First-principles data

Ag2CdSnS4 in Pm, no. 6, neutral Ag interstitial (Ag_i), 32-atom cell, chemical potentials of the pure elements by r2SCAN → E_form 0.63 eV
Cs2Zn3S4 in Ibam, no. 72, neutral Zn monovacancy (V_Zn) (site 1 of 2), 36-atom cell, chemical potentials of the pure elements by PBEsol → E_form 4.08 eV
Si5Ge3Sn2 in Cm, no. 8, neutral antisite Si on the Sn sublattice (Si_Sn) (next to 2 Ge and 2 Si), 30-atom cell, chemical potentials of the pure elements by SCAN (remark: doubtful: it includes the strain energy of another functional's geometry) → E_form -0.19 eV
HfTiSi2O8 in P3, no. 143, neutral O monovacancy (V_O) (site 4 of 4), 36-atom cell, chemical potentials of the pure elements by r2SCAN → E_form 5.95 eV
InGa2Al5N8 in Pmm2, neutral Al vacancy (site 3 of 4), 32-atom cell, from the pure elements by AM05 (remark: doubtful: it includes the strain energy of another functional's geometry) → E_form 6.82 eV
Pd3AuBi2Sb6 in R-3, no. 148, neutral antisite Bi on the Au sublattice (Bi_Au), 48-atom cell, chemical potentials of the pure elements by HSE06 (remark: doubtful: it includes the strain energy of another functional's geometry) → E_form 0.67 eV
BaPd2Al5 in Immm, neutral Ba vacancy, 32-atom cell, from the pure elements by PBEsol → E_form 3.70 eV
LaPdGa5 in P4/mmm, no. 123, neutral C in an interstitial position (C_i), 28-atom cell, chemical potentials of the pure elements by PET-OMAD-S (machine-learned potential) → E_form 1.30 eV
FePt3Ni8 in P2/m, neutral Fe-on-Pt antisite (next to 2 Fe and 10 Ni), 24-atom cell, from the pure elements by PET-OMat-S (machine-learned potential) → E_form 0.33 eV
GeSi4C2 in Cm, no. 8, neutral Si monovacancy (V_Si) (site 6 of 8), 42-atom cell, chemical potentials of the pure elements by PBEsol (remark: doubtful) → E_form -1.29 eV
YRu2GeP in I4mm, no. 107, neutral Ru monovacancy (V_Ru), 25-atom cell, chemical potentials of the pure elements by PBEsol → E_form 1.78 eV
SnGe6Si in Amm2, no. 38, neutral Ge monovacancy (V_Ge) (site 1 of 4), 32-atom cell, chemical potentials of the pure elements by LDA (remark: doubtful: it includes the strain energy of another functional's geometry) → E_form 2.03 eV
spinel SnGe2N4, neutral Ge monovacancy (V_Ge), 28-atom cell, chemical potentials of the pure elements by LDA (remark: doubtful: it includes the strain energy of another functional's geometry) → E_form 8.52 eV
Cd5ZnSe5Te in P3, neutral Cd vacancy (site 1 of 3), 36-atom cell, from the pure elements by PBEsol → E_form 2.86 eV
RhPt in P4/nmm, no. 129, neutral antisite Rh on the Pt sublattice (Rh_Pt), Rh-rich environment, 32 atoms per supercell by PET-OMat-S (machine-learned potential) → E_form -0.03 eV
Ag5In4 in P-1, no. 2, neutral antisite Ag on the In sublattice (Ag_In) (next to 9 Ag and 3 In), In-rich environment, 36 atoms per supercell by r2SCAN → E_form -0.01 eV
SnSi3 in Pm, neutral Si vacancy (site 2 of 9), 24-atom cell, Si-rich by GAM (remark: doubtful: it includes the strain energy of another functional's geometry) → E_form 0.67 eV
Hf2Zr2NbS10 in P3m1, no. 156, neutral S monovacancy (V_S) (site 1 of 10), 45-atom cell, chemical potentials of the pure elements by r2SCAN (remark: doubtful: it includes the strain energy of another functional's geometry) → E_form 3.67 eV
In3Ga2Al3N8 in Cmm2, no. 35, neutral H in an interstitial position (H_i), 32-atom cell, chemical potentials of the pure elements by mBEEF (remark: doubtful: it includes the strain energy of another functional's geometry) → E_form 1.91 eV
Sc4Pt2PdAg in R-3m, no. 166, neutral antisite Pt on the Pd sublattice (Pt_Pd), 32-atom cell, chemical potentials of the pure elements by r2SCAN+rVV10 → E_form -0.72 eV
CaIr2Si in I4_1/amd, no. 141, neutral Ca monovacancy (V_Ca), 32-atom cell, chemical potentials of the pure elements by MACE-MPA-0 (machine-learned potential) → E_form 3.94 eV
Rh2Sb in Pnma, neutral Sb-on-Rh antisite (site 2 of 2), 24-atom cell, Rh-rich by OFR2 (remark: doubtful: it includes the strain energy of another functional's geometry) → E_form 3.62 eV
Si8Ge5Sn3 in P3m1, no. 156, neutral antisite Si on the Ge sublattice (Si_Ge) (site 5 of 5), 64-atom cell, chemical potentials of the pure elements by vdW-DF-C09 (remark: doubtful: it includes the strain energy of another functional's geometry) → E_form 0.02 eV
Sr2Ir3AgSn4 in P-4m2, no. 115, neutral Sn monovacancy (V_Sn) (site 2 of 3), 30-atom cell, chemical potentials of the pure elements by HSE06 (remark: doubtful: it includes the strain energy of another functional's geometry) → E_form 2.90 eV